DFT results

Na2Pd2Sn in R-3m, No. 166 / r²SCAN / formation energy per atom -0.4 eV per atom
BeMnF4 in I4_1/amd, No. 141 / r²SCAN / formation energy per atom -3.2 eV per atom
AuI in P4_2/ncm, No. 138 / r²SCAN+D4 / formation energy per atom -0.1 eV per atom; vs measured: formation enthalpy 0.2 kcal/mol (298 K)
CoTiNbO6 in R3, No. 146, NM calculation / r²SCAN+U / formation energy per atom -2.5 eV per atom
GeAs in C2/m, No. 12 / r²SCAN / formation energy per atom -0.1 eV per atom
CsAg2F5 in I4_1md, No. 109 / r²SCAN+rVV10 / formation energy per atom -1.7 eV per atom
TiF3 in P6_3/mcm, No. 193 / r²SCAN+rVV10 / formation energy per atom -3.4 eV per atom; vs measured: TiF3 (R-3c): formation enthalpy -335.2 kcal/mol, or -3.634 eV/atom (298 K)
CdMn2O3 in Cmc2_1, No. 36 / r²SCAN+U / formation energy per atom -1.7 eV per atom
TlAuO in Fmmm / rev-vdW-DF2 / formation energy per atom -0.4 eV per atom
NaCa9 in P4/mmm / r²SCAN / formation energy per atom 0.0 eV per atom
LiSnF3 in P6_3mc, No. 186 / rev-vdW-DF2 / formation energy per atom -2.6 eV per atom
Co6Ga5Ge2 in R-3m, No. 166 / r²SCAN / formation energy per atom -0.1 eV per atom
NaOsO3 in R-3c / r²SCAN / formation energy per atom -1.4 eV per atom
SnAsPS in Pmn2_1, No. 31 / r²SCAN+rVV10 / formation energy per atom -0.2 eV per atom
LiMnF5 in Pmmn, No. 59 / r²SCAN+rVV10 / formation energy per atom -2.8 eV per atom
Ruddlesden–Popper Sr3Zr2O7 in Cmc2_1, No. 36 / r²SCAN / formation energy per atom -3.5 eV per atom
U4O11 in C2/m, No. 12 / r²SCAN+U / formation energy per atom -3.3 eV per atom
Zr6Ti7B16 in P-3m1, No. 164 / r²SCAN / formation energy per atom -0.9 eV per atom
YIrSn in Pnma, No. 62 / r²SCAN / formation energy per atom -0.9 eV per atom
Cs4Hf3Se14 in C2/c / r²SCAN+rVV10 / formation energy per atom -1.2 eV per atom
Na2CuBe3P3 in R3m, No. 160 / GGA-PBEsol / formation energy per atom -0.3 eV per atom
Zr2TiMo3 in P6_3/mmc, No. 194 / GGA-PBE / formation energy per atom -0.1 eV per atom
K2PdTe2 in Immm / optB86b-vdW / formation energy per atom -0.8 eV per atom
BaGeBr4 in P2_1, No. 4 / r²SCAN+rVV10 / formation energy per atom -1.5 eV per atom
LiFeSiO4 in Pc, No. 7 / r²SCAN+U+rVV10 / formation energy per atom -2.4 eV per atom
TiO2 in C2/m, No. 12, NM calculation / r²SCAN+U+rVV10 / formation energy per atom -3.3 eV per atom; vs measured: TiO2 (rutile, P42/mnm): formation enthalpy -942 kJ/mol (298 K)
Sr2FeTiO6 in R-3m, No. 166 / r²SCAN / formation energy per atom -2.8 eV per atom
Ba3CeNiO6 in R-3c, No. 167 / r²SCAN / formation energy per atom -2.8 eV per atom
Th2C2Br in C2/m, No. 12, NM calculation / r²SCAN+rVV10 / formation energy per atom -0.9 eV per atom
Li5SiN3 in Imm2, No. 44 / r²SCAN / formation energy per atom -0.9 eV per atom
PrP3O9 in C222_1, No. 20 / r²SCAN0 / formation energy per atom -2.8 eV per atom
Ni2P2O7 in C2/m, No. 12 / r²SCAN / formation energy per atom -2.0 eV per atom